We ran DFT (PBE) on the (0 0 1) surface plane of AgAl (No. 141) (12.5 Å thick film) and found that its mean distance to the nearest neighbour is 2.858 Å, its distance between the film's outermost nuclei is 10.53 Å and its shortest distance between two atoms is 2.857 Å.
We ran DFT (r2SCAN) on the (11-20) surface of WMo2C3 (P-6m2) (7.2 Å film) (remark: doubtful) and found that its density of states within about 0.2 eV of the Fermi level is 0.362 states/eV per atom.
We ran HSE06@PBE on W₃MoS₂Se₆ (No. 8) and found that its theoretical widest gap near the Fermi level is 1.353 eV and its theoretical gap between filled and empty levels is 1.353 eV.
We ran DFT (PBEsol) on Ca₂Pd₂Ge (No. 43) and found that its volume is 21.0 Å³ per atom.
When a (111)-oriented film of Fe (elemental iron) (about 12 Å thick, with manganese in place of the outermost iron) is calculated with DFT (PBEsol) (remark: doubtful), the density of states within about 0.2 eV of the Fermi level is 1.368 states/eV per atom.
When the (0 1 0) surface plane of TiPdSi₂ (No. 26) (4.8 Å thick film) is calculated with DFT (PBE), the theoretical band gap is 0.23 eV.
When GaTe (gallium monotelluride) (No. 160) is calculated with PBE+D3(BJ), the lattice constant a is 4.081 Å, the lattice constant c is 24.79 Å, the density is 5.499 g/cm³, the mean distance to the nearest neighbour is 2.563 Å and the mean spacing of the layers is 8.264 Å. Experiment gives GaTe (monoclinic, C2/m) a density of 5.44 g/cm³.
When the (0 1 0) surface plane of HfTiO₄ (hafnium titanate) (No. 11) (7.7 Å thick film) is calculated with PBEsol+U, the ionization potential is 7.45 eV.